Simulation summary

Within DD-r2SCAN, the Al_Ga–Fe_Ga pair in wurtzite GaN (space group P63mc) (spin state with total moment 5 μB for defect charge 0 and 4 μB for defect charge -1) (remark: such barriers missed their lab check, and real ones can be far lower) is found to have a height of the crossing point above the initial-state minimum in the configuration coordinate diagram, electron capture at q = 0 of 0.00 eV and an Eb (Marcus), electron capture, q = 0 of 0.00 eV.
A Ba_Zr center in monoclinic ZrO2 (space group P21/c) (spin state with total moment 1 μB for defect charge -1 and 0 μB for defect charge -2) was studied in HISS (remark: one charge is never the lowest (negative U); such barriers missed their lab check, and real ones can be far lower), where its height of the crossing point above the initial-state minimum in the configuration coordinate diagram, electron capture at q = -1 equals 0.76 eV and its Eb (Marcus), electron capture, q = -1 equals 1.02 eV.
A Mn_Ti center in rutile TiO2 (space group P42/mnm) (spin state with total moment 4 μB for defect charge +1 and 3 μB for defect charge 0) was studied in DD-r2SCAN (remark: the same atoms are lower as another defect; depends on the cell's size; the host also self-traps holes; from an extrapolated curve; such barriers missed their lab check, and real ones can be far lower), where its hole capture barrier Eb (classical, CCD, initial charge state q = 0) equals 0.12 eV and its Marcus activation energy for hole capture by the defect in charge state 0 equals 0.12 eV.
Within HSE06 hybrid DFT, the Te_As–V_As pair in zinc blende GaAs (spin state with total moment 0 μB for defect charge +2 and 1 μB for defect charge +1) (remark: one charge is never the lowest (negative U); one vibration describes it poorly; such barriers missed their lab check, and real ones can be far lower) is found to have a hole capture barrier Eb (classical, CCD, initial charge state q = +1) of 0.05 eV and a Marcus activation energy for hole capture by the defect in charge state +1 of 0.02 eV.
Within r2SCAN meta-GGA, the Ga_Zn–V_O pair in wurtzite ZnO (N↑ − N↓ equivalent to 0 μB at q = +3 and 1 μB at q = +2, higher-lying local minimum at q = +3) (remark: one charge is never the lowest (negative U); the pair isn't bound at some charges; such barriers missed their lab check, and real ones can be far lower) is found to have a hole capture barrier Eb (classical, CCD, initial charge state q = +2) of 0.20 eV.
As on Si's site next to vanadium (V, which isn't a vacancy) on Si's site in 4H-SiC (space group P63mc) (on the hexagonal site of Si and the quasi-cubic site of Si, net spin 1 μB at charge +1 and 2 μB at charge 0) was studied in HISS (remark: from an extrapolated curve; such barriers missed their lab check, and real ones can be far lower), where its hole capture barrier Eb (classical, CCD, initial charge state q = 0) equals 0.79 eV.
Within DD-r2SCAN, the Ti_In–V_In pair in cubic In2O3 (6-fold O-coordinated In site (mean distance 2.18 Å) and 6-fold O-coordinated In site (mean distance 2.19 Å), total magnetic moment 1 μB for q = -1 and 0 μB for q = -2, metastable configuration for q = -1) (remark: one charge is never the lowest (negative U); such barriers missed their lab check, and real ones can be far lower) is found to have a height of the crossing point above the initial-state minimum in the configuration coordinate diagram, electron capture at q = -1 of 0.01 eV and an Eb (Marcus), electron capture, q = -1 of 0.02 eV.
Within HSE06 hybrid DFT, the P_Si–O_i pair in alpha-quartz SiO2 (space group P3221) (N↑ − N↓ equivalent to 0 μB at q = +1 and 1 μB at q = 0, higher-lying local minimum at q = 0) (remark: a lower electronic state was found; one vibration describes it poorly; from an extrapolated curve; such barriers missed their lab check, and real ones can be far lower) is found to have a height of the crossing point above the initial-state minimum in the configuration coordinate diagram, electron capture at q = +1 of 0.00 eV, an Eb (Marcus), electron capture, q = +1 of 0.02 eV and a Marcus activation energy for hole capture by the defect in charge state 0 of 0.15 eV.